First-principles data

| Crystal | Symmetry | System | Functional | Remark | Result |
|---|---|---|---|---|---|
| clean C54-TiSi₂(001) | - | tricarbonyl(trimethylenemethane)ruthenium adsorbed, 1.57 nm² cell | RPBE//r²SCAN+rVV10 | not checked against measurements; the slab has a lower form | ΔE_ads for the molecularly adsorbed state (negative = stable) -0.56 eV |
| otherwise Br-covered Si(001)-2×1 | - | reaction SiHCl3(g) → SiHCl2* + Cl* (dissociative adsorption) at the two atoms of one dimer (bare Si and bare Si), 2.36 nm² cell | rev-vdW-DF2//r²SCAN+rVV10 | not checked against measurements | E_ads of the unreacted molecule (negative = bound) -0.57 eV; ΔE_rxn from the separated reactants to the product -1.78 eV |
| isolated neutral Ca–Re diatomic system | - | lowest electronic state found, head-on collision, by centre-of-mass energy | scalar-relativistic MP2 | not checked against measurements | distance of closest approach r0 at E = 300 eV 0.845 Å |
| AB-type thermal ALD process (A = RhCl₃, B = SiH₂Cl₂) for RhSi on Si-terminated RhSi(011) in the MnP structure (lattice constants b < a < c) | - | doses: 10 Pa for 2 s then 100 Pa for 10 s, with 5 s purges | a mean-field microkinetic model on optB88-vdW//rev-vdW-DF2 (worse than guessing on published processes) | this model missed its lab check; growth from the precursor alone may be false; some by-products' volatility is assumed; saturation is unsure, as dense layers rebuild the surface; self-limited growth, off the film's composition | net Rh growth per cycle at 100 °C 1.5 atoms/nm²; net Si growth per cycle at 100 °C 0.00 atoms/nm² |
| substitutional rhodium on an tantalum site in a-Cu₅₀Ta₅₀ | - | mean over sites | RPBE on r²SCAN geometries | not checked against measurements; a learned potential made the glass; only 2 sites gave a value; sites were chosen for an easy hop of the host's atom | Eb(solute–V_Ta), neighbouring pair, positive for attraction -0.26 eV; migration barrier into a neighboring Ta vacancy 0.83 eV |
| one Ru atom on free-standing monolayer 1H-MoS2 with two neighbouring S vacancies in the upper face | - | at the transition state for passing through | r²SCAN+rVV10 | - | z (mid-plane of the sheet = 0) -2.02 Å; electrons lost by Ru according to Bader charge analysis 0.40 e; Hirshfeld atomic spin moment, Ru 1.02 Bohr magnetons; spin moment of the whole cell (N↑ − N↓) 2 Bohr magnetons; nearest-neighbour Ru–S distance 2.19 Å; nearest-neighbour Ru–Mo distance 2.24 Å |
| monoclinic ZrO₂, space group P21/c, with Si substituted on 6.25% of the cation sublattice | - | clamped to the polar phase's (001) plane at -1% biaxial strain, in its own lowest orientation, one quasi-random Zr30Si2O64 cell | r²SCAN+rVV10 | the monoclinic phase is strongly distorted | Q_Bader(Si), mean 3.29 e; Q_Bader(Zr), mean 2.69 e; Q_Bader(O), mean -1.36 e |
| the gas-phase silylation Ga(C2H5)3 + SiH4 → Ga(C2H5)2(SiH3) + C2H6 | - | - | ωB97X-D3(BJ) | - | entropy of activation at 298 K with respect to the free reactants (singlet channel, 1 bar standard state) -138.5 J/(mol K); ΔZPE‡ (singlet, relative to separated reactants) 3.6 kJ/mol |
| Ge-I | - | Cu(Ge), in its lowest form at each charge | HSE | - | min eig(Pij), elastic dipole tensor, q = -2, EF − E_VBM = 0 (positive for expansion) -4.3 eV; middle eigenvalue of the elastic dipole tensor, charge state -2, EF at the valence band maximum (positive for lattice expansion) 1.5 eV; maximum eigenvalue of the elastic dipole tensor Pij for q = -2 and EF = E_VBM (positive = expansive) 1.5 eV |
| bare TiN(100) slab | - | reaction AlMe3 → C3H8Al* + H* (by C-H scission, with the H going to the surface's N; AlMe3 = trimethylaluminium), 1.16 nm² cell, gas at 10 Pa | transition-state theory on r²SCAN+rVV10 | this method missed its lab check on sticking probabilities; with estimated vibrations | log₁₀ of the Arrhenius prefactor for the surface reaction starting from the adsorbed state, in s⁻¹, at 250 °C 12.8; log10 of the first-order rate constant for reaction of the adsorbed species, in s⁻¹, at 250 °C -0.3 |
| free-standing (110) slab of tetragonal (P42/nmc) HfO₂ with 6 cation layers | - | indexed on a 3.6 × 3.6 × 5.2 Å cell, 1×2 cell, bare, held to its symmetry | one-shot HSE06 on r²SCAN+rVV10 orbitals and geometries | not checked against measurements; keeps its phase only while its symmetry is held | surface energy (mean of both faces) 1.76 J m-2; ΔE vs. bulk monoclinic (P21/c) 632.4 meV per cation |
| alpha-quartz GeO₂ | P3₁21 | F(O)-Hᵢ associate, in its lowest form at each charge | HSE | the pair may not be bound; not checked against measurements | CTL (+2/0) referenced to the valence band edge, cell volume changed hydrostatically by -1.5% 3.437 eV; CTL (+2/0) referenced to the valence band edge, cell volume changed hydrostatically by +1.5% 3.379 eV; defect level E(+2/0) − Ev, (001) biaxial strain of -2% 3.445 eV; thermodynamic transition level (+2/0) relative to the valence band maximum, uniaxial stress along [100] giving -1% strain, energetically preferred orientation 3.429 eV; thermodynamic transition level (+2/0) relative to the valence band maximum, uniaxial stress along [100] giving +1% strain, energetically preferred orientation 3.401 eV |
| Al2Ti | Cmmm | 0.2 at.% excess Ti, with the a axis shorter than b | r²SCAN + dilute-defect thermodynamics | this method missed its lab check on diffusion in compounds; a lower path may exist; may not be converged with the cell's size; uses lower magnetic states in which it wasn't relaxed | Q_eff (Ti interstitial, ∥ c, 300 °C), formation plus migration 4.86 eV |
| clean Ru(0001) surface | - | reaction HfCp(OMe)3 → Hf(C5H5)(OMe)2* + OMe* (HfCp(OMe)3 = (cyclopentadienyl)trimethoxohafnium) at a full inhibitor layer of acetic acid (bound by AcOH → C2H3O2* + ½ H2; 7.6 per nm²), 1.57 nm² cell, gas at 10 Pa | transition-state theory on optB88-vdW//r²SCAN+rVV10 | not checked against measurements; from a constrained structure, not a true saddle; the final products' energy is unknown; the inhibitors move aside, over an unknown barrier; with estimated vibrations | log10(r_net / s⁻¹) per site at 150 °C, competing reactions neglected -49.7; log10(r_net / s⁻¹) per site at 250 °C, competing reactions neglected -41.3; log10(r_net / s⁻¹) per site at 350 °C, competing reactions neglected -35.5 |
| β-Si3N4 | P63/m | N on Si's site, in its lowest form at each charge | r²SCAN | not checked against measurements | min eig(Pij), elastic dipole tensor, q = +1, EF − E_VBM = 0 (positive for expansion) -17.8 eV; middle eigenvalue of the elastic dipole tensor, charge state +1, EF at the valence band maximum (positive for lattice expansion) -17.7 eV; maximum eigenvalue of the elastic dipole tensor Pij for q = +1 and EF = E_VBM (positive = expansive) -14.7 eV |
| cubic In₂O₃ | - | N(O)-Fᵢ associate, charge -1, spin 1/2, about C1 symmetry, nucleus: F with 4 In at 2.22 to 2.41 Å and 4 O at 2.44 to 2.53 Å, part of the defect, 4.14 Å from the atom with the most spin | DD-PBE0 on HSE06 geometries | a lower, rearranged state exists | Fermi contact hyperfine constant for ¹⁹F -4.40 MHz; anisotropic ¹⁹F hyperfine constant b (A∥ = a + 2b) 0.63 MHz; local spin population from Voronoi analysis -0.001 electrons |